CuAl<sub>2</sub> intermetallic (No. 140), Ti randomly substituted for Al, concentration 4% on the aluminum sublattice, 2.9 per 100 sites overall by DFT (PBEsol) -> density of states at the Fermi level 0.36 states/(eV atom)
wurtzite GaN, N<sub>i</sub>-Fe<sub>Ga</sub> complex, spin-polarized, total moment 4 μB at charge state +2 and 3 μB at charge state +1 by HSE06 hybrid DFT (remark: may be a broken-symmetry spin state) -> mass-weighted displacement ΔQ between the charge states (+2/+1) 2.90 amu^½ Å, largest displacement of an atom between the charge states (+2/+1) 0.26 Å
MgZnO<sub>2</sub>:Si (space group Pmc2₁) with Si substituting 6.25% of Zn, [Si_Zn] = 1.3×10²¹ cm⁻³, atomically ordered alloy, neutral dopants on a regular lattice, r2SCAN cell of the dopant-free crystal, SOC off by TASK on r2SCAN geometries (remark: not checked against measurements) -> band velocity relative to the undoped band's (corrected for the array's band folding, at the Fermi surface) 0.99, spectral weight kept by the unfolded band (at the Fermi surface) 93 %, share of the band on Si (at the Fermi surface) 0.8 %, share of the band on the replaced atom before doping (at the Fermi surface) 2.0 %
polar orthorhombic (Pca21) HfO2 with Y on 6.25% of the cation sites and compensating vacancies on 1.56% of the O sites, (001) film at -2% biaxial strain, one quasi-random Hf30Y2O63 cell, uniform polarization reversal with the polar and spacer layers swapping roles by r2SCAN+rVV10 -> mean travel of the anions relative to the cations 0.564 Å, effective charge of an anion over its travel -2.02 e
rhombohedral LaAlO<sub>3</sub>, Si<sub>Al</sub>, charge +1, S6 symmetry, atom: the defect's Si, with 6 O as neighbours by HSE06 at r2SCAN's lattice -> single-atom (Einstein) wavenumber (stiffest axis, with all other atoms held) 492 cm-1
gaseous TaOCl2, name: dichlorooxotantalum by binary-encounter-Bethe (BEB) theory on G0W0 levels//ωB97X-D3(BJ) (remark: not checked against measurements) -> electron-impact ionization rate coefficient (Maxwellian electrons, kT = 2 eV) 2.5e-16 m³/s, electron-impact ionization rate coefficient (Maxwellian electrons, kT = 3 eV) 2.3e-15 m³/s, electron-impact ionization rate coefficient (Maxwellian electrons, kT = 5 eV) 1.6e-14 m³/s, electron-impact ionization rate coefficient (Maxwellian electrons, kT = 10 eV) 8.6e-14 m³/s
bixbyite In<sub>2</sub>O<sub>3</sub>, Be<sub>In</sub>, charge -1, C1 symmetry, local vibrational mode: the highest of 3 found about its light atoms, mainly a stretch of O-Be by RPBE at r2SCAN's lattice (remark: its lab check passed, but had no case like this) -> harmonic wavenumber 780 cm-1
clean (110) surface of molybdenum, O atom (bonded to C, and to Mo of the surface) of intact adsorbed Cr(CO)6, surface coverage 0.89 nm⁻² by r2SCAN+rVV10 -> bond length O-C 1.28 Å, bond length O-Mo (to the surface) 2.12 Å, height above the adsorbate-free surface's top heavy atom 2.2 Å